1. Sm3InN (Pm-3m): linear response in r2SCAN λ 0.25
2. Pd$_5$Ge$_2$ (C2/c): linear response in r2SCAN λ 0.463